Simulation summary

Formula & Symmetry & System & Functional & Result \\
\hline
tetragonal Ru$_{2}$CsSb$_{2}$ & I4/mmm & - & r²SCAN & ⟨σ$_{abs}$⟩/V over the 700–1350 nm band for a small sphere in H₂O 6.0 μm² per μm³; ⟨σ$_{abs}$⟩/V over the 400–700 nm band for a small sphere in H₂O 17.2 μm² per μm³ \\
orthorhombic ScGeSi & Cmcm & - & r²SCAN & ⟨σ$_{abs}$⟩/V over the 700–1350 nm band for a small sphere in H₂O 4.9 μm² per μm³; ⟨σ$_{abs}$⟩/V over the 400–700 nm band for a small sphere in H₂O 14.5 μm² per μm³ \\
tetragonal Pd$_{2}$SrSi$_{2}$ & I4/mmm & - & r²SCAN & ⟨σ$_{abs}$⟩/V over the 700–1350 nm band for a small sphere in H₂O 6.3 μm² per μm³; ⟨σ$_{abs}$⟩/V over the 400–700 nm band for a small sphere in H₂O 33.5 μm² per μm³ \\
LuNi2Ge2 & I4/mmm & - & r²SCAN & ⟨σ$_{abs}$⟩/V over the 700–1350 nm band for a small sphere in H₂O 7.5 μm² per μm³; ⟨σ$_{abs}$⟩/V over the 400–700 nm band for a small sphere in H₂O 20.3 μm² per μm³ \\
orthorhombic AlY$_{2}$ & Pnma & wavelength: 633, thickness: 10 & PBEsol & ⟨σ$_{abs}$⟩/V over the 700–1350 nm band for a small sphere in H₂O 5.3 μm² per μm³; avg. imaginary dielectric constant from band-to-band transitions (800–2500 nm) 37.6 \\
orthorhombic Sn$_{3}$Pt$_{2}$NiMg$_{3}$ & Imm2 & - & r²SCAN & ⟨σ$_{abs}$⟩/V over the 700–1350 nm band for a small sphere in H₂O 2.9 μm² per μm³; ⟨σ$_{abs}$⟩/V over the 400–700 nm band for a small sphere in H₂O 35.9 μm² per μm³ \\
tetragonal Cu$_{2}$Pt$_{4}$IrRh$_{2}$ & I4/mmm & - & r2SCAN+rVV10 & ⟨σ$_{abs}$⟩/V over the 700–1350 nm band for a small sphere in H₂O 1.8 μm² per μm³; ⟨σ$_{abs}$⟩/V over the 400–700 nm band for a small sphere in H₂O 10.4 μm² per μm³ \\
orthorhombic RhCa$_{2}$Sr & Cmcm & - & r²SCAN & ⟨σ$_{abs}$⟩/V over the 700–1350 nm band for a small sphere in H₂O 7.5 μm² per μm³; ⟨σ$_{abs}$⟩/V over the 400–700 nm band for a small sphere in H₂O 30.0 μm² per μm³ \\
hexagonal PdRhSi & P$\bar{6}$2m & - & r²SCAN & ⟨σ$_{abs}$⟩/V over the 700–1350 nm band for a small sphere in H₂O 6.0 μm² per μm³; ⟨σ$_{abs}$⟩/V over the 400–700 nm band for a small sphere in H₂O 17.7 μm² per μm³ \\
ZrNiAl & P-62m & wavelength: 633, thickness: 10 & r²SCAN & ⟨σ$_{abs}$⟩/V over the 700–1350 nm band for a small sphere in H₂O 3.4 μm² per μm³; avg. imaginary dielectric constant from band-to-band transitions (800–2500 nm) 30.5 \\
Sc2Ru6C & Fm-3m & wavelength: 633, thickness: 10 & r²SCAN & ⟨σ$_{abs}$⟩/V over the 700–1350 nm band for a small sphere in H₂O 3.8 μm² per μm³; avg. imaginary dielectric constant from band-to-band transitions (800–2500 nm) 60.1 \\
hexagonal Ni$_{2}$ScCaAs$_{2}$ & P6$_{3}$/mmc & - & r²SCAN & ⟨σ$_{abs}$⟩/V over the 700–1350 nm band for a small sphere in H₂O 6.6 μm² per μm³; ⟨σ$_{abs}$⟩/V over the 400–700 nm band for a small sphere in H₂O 13.6 μm² per μm³ \\
Sr3PdGa5 & P-62m & - & r²SCAN & ⟨σ$_{abs}$⟩/V over the 700–1350 nm band for a small sphere in H₂O 5.7 μm² per μm³; ⟨σ$_{abs}$⟩/V over the 400–700 nm band for a small sphere in H₂O 26.4 μm² per μm³ \\
pyrite-type rhodium ditelluride & - & - & r²SCAN & ⟨σ$_{abs}$⟩/V over the 700–1350 nm band for a small sphere in H₂O 7.0 μm² per μm³; ⟨σ$_{abs}$⟩/V over the 400–700 nm band for a small sphere in H₂O 9.5 μm² per μm³ \\
trigonal AgTe$_{2}$ & P$\bar{3}$m1 & - & r2SCAN+rVV10 & ⟨σ$_{abs}$⟩/V over the 700–1350 nm band for a small sphere in H₂O 2.0 μm² per μm³; ⟨σ$_{abs}$⟩/V over the 400–700 nm band for a small sphere in H₂O 12.1 μm² per μm³ \\
hexagonal Ga$_{5}$PdBa$_{3}$ & P$\bar{6}$2m & wavelength: 633, thickness: 10 & PBEsol & ⟨σ$_{abs}$⟩/V over the 700–1350 nm band for a small sphere in H₂O 6.1 μm² per μm³; avg. imaginary dielectric constant from band-to-band transitions (800–2500 nm) 32.5 \\
hexagonal PtLiSb & P6$_{3}$mc & - & r²SCAN & ⟨σ$_{abs}$⟩/V over the 700–1350 nm band for a small sphere in H₂O 5.0 μm² per μm³; ⟨σ$_{abs}$⟩/V over the 400–700 nm band for a small sphere in H₂O 30.3 μm² per μm³ \\
LuRh3B & Pm-3m & - & r2SCAN+rVV10 & ⟨σ$_{abs}$⟩/V over the 700–1350 nm band for a small sphere in H₂O 3.7 μm² per μm³; ⟨σ$_{abs}$⟩/V over the 400–700 nm band for a small sphere in H₂O 10.0 μm² per μm³ \\
orthorhombic Ni$_{2}$Hf$_{3}$Sc & Fmm2 & - & r²SCAN & ⟨σ$_{abs}$⟩/V over the 700–1350 nm band for a small sphere in H₂O 4.5 μm² per μm³; ⟨σ$_{abs}$⟩/V over the 400–700 nm band for a small sphere in H₂O 17.0 μm² per μm³ \\
B2 FeTi & - & - & r²SCAN & ⟨σ$_{abs}$⟩/V over the 700–1350 nm band for a small sphere in H₂O 2.4 μm² per μm³; ⟨σ$_{abs}$⟩/V over the 400–700 nm band for a small sphere in H₂O 6.3 μm² per μm³ \\
orthorhombic NiLuCa & Cmcm & - & r²SCAN & ⟨σ$_{abs}$⟩/V over the 700–1350 nm band for a small sphere in H₂O 6.7 μm² per μm³; ⟨σ$_{abs}$⟩/V over the 400–700 nm band for a small sphere in H₂O 30.4 μm² per μm³ \\
rhombohedral As$_{3}$P & R3m & - & r²SCAN & ⟨σ$_{abs}$⟩/V over the 700–1350 nm band for a small sphere in H₂O 3.6 μm² per μm³; ⟨σ$_{abs}$⟩/V over the 400–700 nm band for a small sphere in H₂O 7.0 μm² per μm³ \\
monoclinic Y$_{3}$C & C2/m & wavelength: 633, thickness: 10 & r2SCAN+rVV10 & ⟨σ$_{abs}$⟩/V over the 700–1350 nm band for a small sphere in H₂O 9.5 μm² per μm³; avg. imaginary dielectric constant from band-to-band transitions (800–2500 nm) 20.7 \\
orthorhombic Sn$_{2}$RuY & Cmcm & wavelength: 633, thickness: 10 & PBEsol & ⟨σ$_{abs}$⟩/V over the 700–1350 nm band for a small sphere in H₂O 5.2 μm² per μm³; avg. imaginary dielectric constant from band-to-band transitions (800–2500 nm) 25.8 \\
cubic ZnRuMg$_{2}$ & Fm$\bar{3}$m & - & r²SCAN & ⟨σ$_{abs}$⟩/V over the 700–1350 nm band for a small sphere in H₂O 5.5 μm² per μm³; ⟨σ$_{abs}$⟩/V over the 400–700 nm band for a small sphere in H₂O 20.5 μm² per μm³ \\
cubic Re$_{2}$WTi & Fm$\bar{3}$m & - & r²SCAN & ⟨σ$_{abs}$⟩/V over the 700–1350 nm band for a small sphere in H₂O 2.2 μm² per μm³; ⟨σ$_{abs}$⟩/V over the 400–700 nm band for a small sphere in H₂O 9.7 μm² per μm³ \\
orthorhombic NiMg$_{2}$Y & Cmcm & - & r²SCAN & ⟨σ$_{abs}$⟩/V over the 700–1350 nm band for a small sphere in H₂O 5.5 μm² per μm³; ⟨σ$_{abs}$⟩/V over the 400–700 nm band for a small sphere in H₂O 18.5 μm² per μm³ \\
tetragonal Al$_{7}$PdBa$_{2}$ & P4mm & - & r²SCAN & ⟨σ$_{abs}$⟩/V over the 700–1350 nm band for a small sphere in H₂O 5.5 μm² per μm³; ⟨σ$_{abs}$⟩/V over the 400–700 nm band for a small sphere in H₂O 14.3 μm² per μm³ \\
orthorhombic RhBaSi & Pnma & - & r²SCAN & ⟨σ$_{abs}$⟩/V over the 700–1350 nm band for a small sphere in H₂O 8.0 μm² per μm³; ⟨σ$_{abs}$⟩/V over the 400–700 nm band for a small sphere in H₂O 20.0 μm² per μm³ \\
tetragonal RuReW$_{5}$Ta$_{3}$ & P4mm & wavelength: 633, thickness: 10 & PBE & ⟨σ$_{abs}$⟩/V over the 700–1350 nm band for a small sphere in H₂O 3.5 μm² per μm³; avg. imaginary dielectric constant from band-to-band transitions (800–2500 nm) 61.5 \\
orthorhombic NiMgY & Cmcm & - & r²SCAN & ⟨σ$_{abs}$⟩/V over the 700–1350 nm band for a small sphere in H₂O 4.4 μm² per μm³; ⟨σ$_{abs}$⟩/V over the 400–700 nm band for a small sphere in H₂O 19.2 μm² per μm³ \\
InZr$_{2}$C MAX phase & - & - & r²SCAN & ⟨σ$_{abs}$⟩/V over the 700–1350 nm band for a small sphere in H₂O 5.4 μm² per μm³; ⟨σ$_{abs}$⟩/V over the 400–700 nm band for a small sphere in H₂O 15.4 μm² per μm³ \\